Computed values

rhombohedral lanthanum ruthenium silicide La<sub>2</sub>RuSi in R3m, neutral ruthenium vacancy (V<sub>Ru</sub>), 28-atom cell, from the pure elements by rev-vdW-DF2 (remark: doubtful: it includes the strain energy of another functional's geometry) → defect formation energy 1.64 eV
monoclinic magnesium gold fluoride MgAu<sub>2</sub>F<sub>8</sub> in C2/m, 2D sheet, 1 layer by DFT (LDA) → ionization potential 8.14 eV
Pd3Al in P4/mbm, Ga substituting for Al, 1 in 8 by DFT (PBEsol) → density of states within about 0.4 eV of the Fermi level 0.639 states/eV per atom
tetragonal Pt-Pd compound Pt<sub>5</sub>Pd in P4/mmm by DFT (r2SCAN) → density of states within about 0.4 eV of the Fermi level 1.534 states/eV per atom
YGeBi in Cmcm, (001) surface, 8.3 Å film by HISS → density of states within about 0.2 eV of the Fermi level 0.297 states/eV per atom
tetragonal Rb<sub>4</sub>SSe in P4/mmm, (101)-oriented surface, 9.0 Å film by DFT (r2SCAN) → ionization potential 3.08 eV
trigonal Hf<sub>2</sub>SnSSe<sub>5</sub> in P3m1, zirconium incorporated on the tin sublattice (Zr<sub>Sn</sub>), 1 in 4 by rVV10 → substitution energy -2.54 eV
CsCu2Cl2I in P21/m, neutral I interstitial, 24-atom cell by r2SCAN+D3(BJ) → net spin moment of the cell 1 μB, largest spin moment on one atom 0.270 μB
hexagonal Ta-Co compound TaCo in P6<sub>3</sub>/mmc by PET-OMat-S (machine-learned potential) → volume 14.2 Å³ per atom
tetragonal hafnium titanium carbide HfTi<sub>2</sub>C<sub>3</sub> in I4/mmm, neutral carbon vacancy (V<sub>C</sub>) (next to 4 Hf and 2 Ti), 30-atom cell, from the pure elements by PET-OMAD-S (machine-learned potential) → defect formation energy 0.92 eV
tetragonal Mg-Zn-Ga compound Mg<sub>5</sub>ZnGa<sub>4</sub> in P4/mmm, (110)-oriented surface, 4.7 Å film by r2SCAN+SOC (remark: doubtful: it includes the strain energy of another functional's geometry) → surface energy 0.69 J/m²
Sr6IrRhC6P4N2 in Pm by rVV10 (remark: doubtful: it includes the strain energy of another functional's geometry) → energy of formation -0.43 eV per atom
tetragonal HfGeO<sub>4</sub> in P4/nbm, yttrium incorporated on the hafnium sublattice (Y<sub>Hf</sub>), 1 in 8 by DFT (r2SCAN) → net spin moment of the cell 1 μB, largest spin moment on one atom 0.039 μB
monoclinic magnesium cadmium mercury selenide Mg<sub>2</sub>CdHgSe<sub>4</sub> in Cm by OFR2 → hole mass (harmonic mean over directions) 0.325 m_e
tetragonal Nb-Cr-Co compound Nb<sub>2</sub>CrCo in P4/mmm by DFT (PBEsol) → density of states within about 0.4 eV of the Fermi level 0.985 states/eV per atom, shear modulus (Hill average) 58.03 GPa, Young's modulus (Hill average) 160.3 GPa, elastic constant C11 345.5 GPa, elastic constant C12 179.9 GPa, elastic constant C13 154.0 GPa
trigonal InGa<sub>3</sub>N<sub>2</sub>As<sub>2</sub> in P3m1 by DFT (PBEsol) (remark: without LO-TO splitting) → top optical phonon 604 cm⁻¹
Be2Ru in P63/mmc, (10-10) surface, 3.7 Å film by DFT (PBEsol) → calculated band gap 0.00 eV [lab value: bulk Be2Ru (phase not stated): band gap = 0 eV (a metal, no gap)]
orthorhombic Ca-Pt-Au compound Ca<sub>3</sub>Pt<sub>2</sub>Au in Cmmm by MACE-MPA-0 (machine-learned potential) → energy of formation -0.86 eV per atom
trigonal KMnSbI<sub>6</sub> in P312, (11-20)-oriented surface, 15.1 Å film by DFT (r2SCAN) → ionization potential 6.15 eV
monoclinic SrYBS<sub>4</sub> in P2<sub>1</sub>/m, neutral boron vacancy (V<sub>B</sub>), 28-atom cell, from the pure elements by PET-OMat-S+D3(BJ) (machine-learned potential) → defect formation energy 3.21 eV
tetragonal scandium lithium silver selenide Sc<sub>4</sub>LiAg<sub>3</sub>Se<sub>8</sub> in I-4 by DFT (PBEsol) → mean electron mass 0.89 electron masses
hexagonal NaGeP in P6<sub>3</sub>mc, neutral phosphorus vacancy (V<sub>P</sub>), 24-atom cell, from the pure elements by DFT (PBEsol) → defect formation energy 1.70 eV
orthorhombic calcium cobalt nickel nitride Ca<sub>2</sub>CoNiN<sub>2</sub> in Pmmm, neutral nitrogen vacancy (V<sub>N</sub>) (next to 2 Ni), 24-atom cell by DFT (PBEsol) (remark: doubtful: the cells may be in different spin or electronic states, so their differences needn't come from the stated change) → density of states within about 0.4 eV of the Fermi level 0.613 states/eV per atom
orthorhombic Mg<sub>2</sub>Co<sub>4</sub>AsP<sub>3</sub> in Amm2 by MACE-MPA-0 (machine-learned potential) → volume 13.3 Å³ per atom
trigonal zirconium cobalt arsenide Zr<sub>6</sub>CoAs<sub>2</sub> in P31m, neutral zirconium self-interstitial (Zr<sub>i</sub>), 27-atom cell, from the pure elements by r2SCAN+rVV10 → defect formation energy 5.24 eV
orthorhombic Ti-Zn-Al compound Ti<sub>3</sub>ZnAl in Cmcm, (110)-oriented surface, 7.6 Å film by DFT (r2SCAN) → work function 3.65 eV
cubic vanadium telluride V<sub>3</sub>Te in Pm-3n by DFT (PBEsol) → energy of formation -0.21 eV per atom
rhombohedral SiBiSe<sub>3</sub> in R-3, aluminum incorporated on the silicon sublattice (Al<sub>Si</sub>), 1 in 6 by DFT (LDA) (remark: doubtful: it includes the strain energy of another functional's geometry) → substitution energy -0.08 eV
CsNaPH in P3m1, (11-20) surface, 5.1 Å film by rMS-RPBEl (remark: doubtful: it includes the strain energy of another functional's geometry) → surface energy 0.21 J/m²
orthorhombic ZrTi<sub>2</sub>GeO<sub>8</sub> in Cmm2, (010)-oriented surface, 9.9 Å film by DFT (r2SCAN) → electron affinity 5.86 eV
tetragonal Cr-Ni compound CrNi<sub>5</sub> in P4/mmm by DFT (PBEsol) → density of states within about 0.2 eV of the Fermi level 1.506 states/eV per atom, spin polarisation near the Fermi level -47.44 %, largest spin moment on one atom 0.658 μB
orthorhombic Ag<sub>2</sub>GeS<sub>3</sub> in Cmc2<sub>1</sub>, bromine incorporated on the sulfur sublattice (Br<sub>S</sub>) (next to 1 Ge), 1 in 24 by PET-OMAD-S (machine-learned potential) → substitution energy 0.15 eV